Simulation summary

Q: What does HSEsol give for Cd$_{2}$PI (space group P3m1)?
A: The calculated largest gap near E$_{F}$ is 0.833 eV and the calculated HOMO-LUMO gap is 0.833 eV.

Q: What does GGA-PBE give for a (010) thin film of ordered W$_{0.5}$Mo$_{0.5}$ (around 9 Å thick, {110} surface in the parent cubic setting, substitutional Nb on the outermost Mo sites)?
A: The E$_{vac}$ − E$_{F}$ is 4.62 eV.

Q: What does rev-vdW-DF2 give for a Sn substitutional on Al (next to 8 Al and 4 Nb) in TiNbAl$_{6}$ (space group P4/mmm) (substitution level 1/24) (remark: doubtful: it includes the strain energy of another functional's geometry)?
A: The ΔE$_{sub}$ is 1.08 eV.

Task: estimate the BLYP result for Pb$_{6}$S$_{5}$Se (space group P2/m) (remark: doubtful).
Answer: reciprocal of the direction-averaged inverse hole effective mass 0.148 m0

Task: estimate the r²SCAN result for Mg substituting for Sc in ScVBr6 (space group P-31m) (1 in 6) (remark: doubtful: it includes the strain energy of another functional's geometry).
Answer: ΔE$_{sub}$ 2.59 eV

Q: What does optB88-vdW give for YSc$_{3}$InN$_{5}$ (space group Imm2)?
A: The effective mass of electrons is 0.31 m0.

When bulk KCl (phase not stated) is measured, the band gap is 8.69 eV (single crystal, 78 K, at zone centre, hydrogenic extrapolation of exciton lines, exciton series limit).
Q: What does GGA-PBEsol give for the (110) surface of B2 KCl (space group Pm-3m) (10.6 Å film)?
A: The calculated band-gap energy is 4.35 eV.

Q: What does GGA-PBE give for a Zn substitutional on Si (next to 1 Mo, 5 Si and 4 W) in W$_{2}$MoSi$_{6}$ (space group Immm) (substitution level 1/18)?
A: The ΔE$_{sub}$ is 1.15 eV.

Task: estimate the r²SCAN result for a Pb substitutional on Sc (site 1 of 2) in ordered ScGa$_{0.5}$Al$_{0.5}$O$_{3}$ (space group R3) (substitution level 1/8).
Answer: total spin moment m$_{s}$ of the cell 1 Bohr magnetons and maximum atom-resolved spin moment 0.215 Bohr magnetons

Task: estimate the GGA-PBE result for the (10-10) surface of GaNbC$_{2}$ (space group P6$_{3}$mc) (d$_{slab}$ = 11.9 Å).
Answer: surface energy per unit area 1.64 J/m^2

Task: estimate the PET-MAD-S 1.6 (machine-learned potential) result for the (1 0 0) surface of RhNiAs (space group P4/nmm) (d$_{slab}$ = 3.6 Å).
Answer: surface energy per unit area 1.50 J/m^2

Q: What does GGA-PBE give for the (11-20) surface of PbSnTe$_{3}$ (space group R3m) (d$_{slab}$ = 8.7 Å)?
A: The ionization potential (IP) is 4.29 eV.